Simulation summary

YAu6 [R-3]; r2SCAN; α_sol (flat surface) 37 %; quasi-static Q_LSPR (−ε1/ε2) at 633 nm 0.32; reflectance R at λ = 633 nm 59 %; T_vis (daylight, 10 nm thick film) 27 %
KGaI2Br2 [Cc]; r2SCAN+rVV10; formation energy -1.15 eV atom⁻¹
CaTiGeO5 [Cc]; r2SCAN; shear modulus μ 38.8 GPa; tensile modulus 105 GPa
YAgCr2O8 [I-4]; HSE06; computed electronic band gap 2.47 eV
Pd3Be5 [P4/mmm]; r2SCAN; ρ(300 K) 13.1 μΩ cm
NaHgAs [P63/mmc]; r2SCAN+rVV10; volume per atom 24.1 A^3/atom
LaPdSi3 [Cmmm]; r2SCAN+rVV10; density 5.69 g/cm^3; E_coh 5.30 eV atom⁻¹; total density of states (TDOS) at EF 0.269 per eV per atom
Sc2TiPt3 [P-3m1], wavelength: 633, thickness: 10; PBEsol, from the optical spectrum; intraband plasma frequency 5.10 eV
Ca3Mg3Te2O12 [R3]; r2SCAN; formation energy -2.45 eV atom⁻¹
Tl3CuO2 [C2/c], temperature: 300; Boltzmann equation in PET-MAD, on a structure that the potential relaxed and DFT didn't; mean phonon thermal conductivity κph at 300 K from the Peierls-Boltzmann equation with a learned interatomic potential 0.49 W/mK; lattice thermal conductivity (LTC) along the highest-LTC direction, MLFF-based BTE, 300 K 0.66 W/mK; lattice contribution to the thermal conductivity at 300 K, minimized over direction (Boltzmann equation, ML interatomic potential) 0.36 W/mK; κL,max/κL,min at 300 K (MLIP, BTE) 1.83; average isotopically pure lattice thermal conductivity at 300 K (BTE, machine-learning potential) 0.49 W/mK; mean relative phonon linewidth at 300 K (BTE, machine-learning potential) 8.0 %
CsCl-type LuZn; r2SCAN; computed electronic band gap 0.00 eV
NaNbO3 [Pmc21]; r2SCAN, of the electrons alone, at long wavelengths; birefringence 0.116; n 2.241
Nb3GaC2 [R3m]; PBEsol; ρ(300 K) for 8 nm × 8 nm wire 64.1 μΩ cm
Mn8Be3B6 [Cmmm]; r2SCAN; volume per atom 9.0 A^3/atom
Cu6Sb [P4/mmm]; PBEsol; formation energy 0.09 eV atom⁻¹
TlVO2(TeO3) [Pna21]; r2SCAN (remark: without LO-TO splitting); highest Γ-point phonon frequency 936 1/cm
DyPt3Ga2 [P63/mmc]; r2SCAN; mean linear thermal expansion coefficient at 300 K within the full quasi-harmonic approximation (r2SCAN) 12.4 ×10⁻⁶ K⁻¹; degree of cancellation of the positive thermal expansivity contribution by negative-γ phonon modes at T = 300 K (r2SCAN meta-GGA) 0.0 %
rock-salt strontium oxide; r2SCAN, of the electrons alone, at long wavelengths; n 1.880; birefringence 0.000 [experiment: refractive index = 1.871 (at 589 nm)]
LuNiPH [P4/nmm]; r2SCAN; formation energy -0.99 eV atom⁻¹
NbI2Cl3 [P-1]; r2SCAN+rVV10; formation energy -1.15 eV atom⁻¹
CsBa2AsH2 [P-3m1]; r2SCAN+D3; computed electronic band gap 1.53 eV
KLiSe [P4/nmm]; r2SCAN+rVV10; density 2.89 g/cm^3; energy relative to competing phases -59 meV per atom; E_coh 3.17 eV atom⁻¹
CaMgPt2 [P4/mmm]; r2SCAN, from the optical spectrum; intraband plasma frequency 6.00 eV
MgCd2TeO6 [P21/c]; r2SCAN+rVV10, averaged at 300 K; direction-averaged hole mass 2.78 m_e